Calculated properties

1. gas-phase ligand exchange Ta((CH3)3CN)(N(CH3)2)3 + BCl3 → Ta((CH3)3CN)(N(CH3)2)2Cl + BCl2N(CH3)2: r2SCAN-D4//ωB97X-D3(BJ) (remark: not checked against measurements) 298 K enthalpy of the transition structure for elementary step 2 of 2 on the singlet PES relative to infinitely separated reactants -135.3 kJ mol⁻¹
2. splitting of surface-bound Si2H6 into adsorbed SiH3SiH2 and one hydrogen adatom on the silicon-terminated (10-12) face of TaSi2 precovered with 15.7 fluorine atoms per square nanometer, 1.53 nm² cell: harmonic transition-state theory on rev-vdW-DF2 (remark: this method missed its lab check on clean surfaces' barriers; the surface itself rearranges; the layer rearranges into a lower form than its reference; it may split as it lands; the layer has a lower arrangement that the search missed; counts from the reactant's rearranged layer; the search may have missed a lower arrangement of the layer; may include a further rebuilding of the surface) log₁₀ of the forward rate constant kf (s⁻¹) at 200 °C 4.3, log₁₀ of the forward rate constant kf (s⁻¹) at 300 °C 5.8, log₁₀ of the forward rate constant kf (s⁻¹) at 400 °C 6.8
3. monoclinic hafnium oxide (No. 14), C_O-Y_Hf, charge 0, spin 1/2, on the O site with 3 Hf at a mean 2.08 Å, about C1 symmetry, nucleus: C with 1 O at 1.47 Å, 2 Hf at 2.14 to 2.23 Å and 1 Y at 2.83 Å, part of the defect and with the most spin: r2SCAN on HSE06 geometries (remark: in a test radical the isotropic part was over 25% off the all-electron value) isotropic ¹³C hyperfine coupling constant 149 MHz, b(¹³C) (where A∥ = a + 2b) 66.6 MHz
4. clean (010) surface of β-Ga2O3, surface O atom (bonded to 2 Ga, and to Ti of the adsorbate; 0.1 Å above the adsorbate-free surface's top heavy atom) beside the adsorbed product of the step TiCl4 → TiCl3* + Cl*, coverage 0.73 per nm²: r2SCAN+rVV10 (remark: the surface is metastable, as it has a lower form; the product may have lower forms) minimum O–Ga bond length 1.91 Å, longest O–Ga bond length 2.04 Å, O–Ti bond length to the adsorbate 1.88 Å
5. 4H-silicon carbide, Ti_Si-N_i, 4H polytype, charge 0, spin 1/2, on the quasi-cubic site of Si, about Cs symmetry, nucleus: C with 4 Si at 1.85 to 1.90 Å, 2.56 Å from the atom with the most spin, mean of 2 alike: HSE06 smallest-magnitude principal component of the carbon-13 HFC tensor 15.8 MHz, ¹³C hyperfine tensor eigenvalue with the second-largest absolute value 16.0 MHz, ¹³C hyperfine tensor eigenvalue with the largest absolute value 27.1 MHz, core spin-polarisation contribution to the ¹³C Fermi contact term -3.35 MHz
6. alpha-Al2O3 (R-3c), Cl on O's site next to Ge on Al's site, charge +1, spin 1/2, about C1 symmetry, nucleus: O with 3 Al at 1.85 to 2.01 Å and 1 Ge at 2.18 Å, 2.18 Å from the atom with the most spin: HSE06 (remark: this charge is never the stable one) oxygen-17 hyperfine interaction tensor eigenvalue closest to zero -40.3 MHz, ¹⁷O A-tensor eigenvalue of intermediate magnitude -40.4 MHz, principal component of A(¹⁷O) with the largest absolute value -76.6 MHz, core contribution to the ¹⁷O Fermi contact term 9.25 MHz
7. solid Zn4(C7H14NO2)4(Me)4 (C7H14NO2 has SMILES CC(C)N(C(=O)[O-])C(C)C), molecular crystal, space group P41, 4 formula units per primitive cell: rev-vdW-DF2 mean distance between bonded zinc and oxygen atoms 2.064 Å, mean distance between bonded zinc and carbon atoms 1.959 Å, shortest H···H contact between neighboring molecules 2.14 Å, shortest intermolecular carbon–hydrogen contact distance 2.79 Å, shortest intermolecular oxygen–hydrogen contact distance 2.62 Å, shortest intermolecular zinc–carbon contact distance 3.74 Å
8. gas-phase dissociative ionization e⁻ + Co(C2Me2)(CO)2(NO) → Co(C2Me2)(CO)(NO)⁺ + CO + 2 e⁻, C2Me2: 2-butyne: r2SCAN-D4//ωB97X-D3(BJ) (remark: not checked against measurements) 0 K thermochemical threshold energy 8.65 eV
9. Hf/Mo(211) (single adatom): r2SCAN+rVV10 (remark: this method missed its lab check on barriers; the slab's magnetism may be an artefact) Ed (hopping, easiest direction) 0.431 eV, surface migration energy by the hopping mechanism, second easiest direction 2.652 eV
10. molybdenite (molybdenum disulfide) (No. 194), C_S-C_S, 2H polytype, at the measured lattice, charge 0, D3h symmetry, local vibrational mode: the highest of 5, shared by the defect's C and C: r2SCAN fraction of the mode's kinetic energy on one of the two C atoms of the defect 0.47, fraction of the mode's kinetic energy on the other of the two defect C atoms 0.47, kinetic energy distribution (KED) fraction for one molybdenum atom 2.02 Å from the defect's carbon 0.02, vibration angle from the c-axis for the other defect C atom 3 °
11. beta-silicon nitride, Hf_Si-V_N, on the N site with 3 Si neighbours at a mean 1.73 Å, net spin 0 μB at charge -1 and 1 μB at charge -2, in a metastable form at charge -2: HISS (remark: such values missed their lab check) full width at half maximum of the emission band at 0 K for hole capture at charge -2 0.52 eV
12. a shorted capacitor of polar (Pca21) Hf0.5Zr0.5O2 (001) between Ti-ended TiN(111) electrodes, 8 cation planes thick, ordered alloy, rock-salt TiN strained to fit the film, abrupt single-domain model, polarization counted from cubic fluorite, polarized from bottom to top, with one added H atom between cation planes 1 and 2 from the bottom, one per 79 Å², neutral cell, planes counted from the interface that the polarization points away from: r2SCAN+rVV10 (remark: not checked against measurements; the defect may be spread over several sites; the film became distorted at an interface) out-of-plane polar cation–anion displacement δz in cation plane 2 0.31 Å, out-of-plane polar cation–anion displacement δz in cation plane 3 0.26 Å, out-of-plane polar cation–anion displacement δz in cation plane 4 0.26 Å, out-of-plane polar cation–anion displacement δz in cation plane 5 0.26 Å, out-of-plane polar cation–anion displacement δz in cation plane 6 0.26 Å, out-of-plane polar cation–anion displacement δz in cation plane 7 0.17 Å